According to r2SCAN, an O atom (bonded to 1 In and 2 Ga at 1.83 to 2.22 Å) in low-density a-InGaZnO<sub>4</sub> (ρ = 5.53 g/cm³) (quenched sample no. 4, free of defects) (remark: such values missed their lab check; a learned potential made the glass) has a quadrupole coupling C_Q of ¹⁷O of 5.54 MHz and a field-gradient asymmetry η of 0.78.

According to HSE06 on r2SCAN geometries, an O atom (bonded to 3 In and 1 Zn at 2.03 to 2.34 Å) in non-crystalline In–Ga–Zn oxide with [In]:[Ga]:[Zn] = 5:1:3 (quenched sample no. 4, free of defects) (remark: such values missed their lab check; a learned potential made the glass; the sign means little, as η is near 1) has a quadrupole coupling C_Q of ¹⁷O of -1.52 MHz.